1. an O vacancy with added F near the interface of amorphous HfO2 on amorphous InGa3Zn2O8, 0.1 Å into the amorphous HfO2 from interface 2: HISS (remark: one site in one model; shallow levels aren't counted) stable charge state across the a-InGa3Zn2O8 band gap 1 e
2. pseudomorphic Pd film on Au(111): RPBE (remark: the same calculation in r2SCAN+rVV10 missed its lab check on wetting) binding energy per atom of the first monolayer relative to free atoms (positive = bound) 2.87 eV, energy per atom for the first ML to go subsurface, under the outermost substrate layer -0.37 eV
3. gas-phase electron–GeS2 collision process yielding the GeS⁺ fragment ion, a neutral S atom and 2 free electrons: r2SCAN-D4//ωB97X-D3(BJ) (remark: not checked against measurements) 0 K thermochemical limit for the reaction 12.88 eV
4. bare Ru(0001), reaction Et2S → C4H9S* + H* (by C-H scission; Et2S = diethyl sulfide), 1.01 nm² cell, gas at 10 Pa: transition-state theory on rev-vdW-DF2//r2SCAN+rVV10 (remark: this method missed its lab check on sticking probabilities; assumes that the H is carried off) log10 of the net rate per site in s⁻¹ at 150 °C, ignoring competing reactions 4.4, log10 of the net rate per site in s⁻¹ at 250 °C, ignoring competing reactions 4.4, log10 of the net rate per site in s⁻¹ at 350 °C, ignoring competing reactions 4.3, log10 of the net rate per site in s⁻¹ at 450 °C, ignoring competing reactions 4.3
5. the Σ33 (554)[1-10] symmetric tilt grain boundary in bcc Mo: DFT-r2SCAN minimum Mo-Mo distance 2.39 Å
6. H-for-S substitution in a freestanding 1T-phase HfS2 monolayer: r2SCAN+rVV10 with spin–orbit coupling (remark: a shallow level, mostly set by the cell's size; depends on the cell's size; such values missed their lab check) transition level ε(+1/0) measured from the VBM 1.33 eV, transition level ε(+1/0) measured down from the CBM 0.23 eV, Fermi-level position of the +1/0 charge-state transition, with the vacuum level as zero -5.31 eV
7. an isolated pair of neutral Ge and Sn atoms, lowest electronic state found, relative to the separate atoms: scalar-relativistic PBE0 (remark: not checked against measurements) interatomic potential energy U(r) at r = 0.3 Å 9706.4 eV, interatomic potential energy U(r) at r = 0.35 Å 6530.9 eV, interatomic potential energy U(r) at r = 0.4 Å 4610.1 eV, interatomic potential energy U(r) at r = 0.45 Å 3267.9 eV, interatomic potential energy U(r) at r = 0.5 Å 2329.7 eV, interatomic potential energy U(r) at r = 0.6 Å 1281.9 eV
8. amorphous HfO2 with 6.7 OH per nm², reaction Ru(dmpd)2 → Ru(dmpd)* + dmpd* (Ru(dmpd)2 = bis(2,4-dimethylpentadienyl)ruthenium), 1.19 nm² cell, gas at 10 Pa: transition-state theory on HSE06-D3(BJ)//r2SCAN+rVV10 (remark: r2SCAN+rVV10 missed its lab check on sticking probabilities; a lower path may exist; crowded by its periodic images; one patch of a glass that a learned potential made; other bonds change too; the saddle may be that of another motion; with estimated vibrations) log10 of the surface reaction rate constant relative to the adsorbed state, k in s⁻¹, T = 250 °C -16.3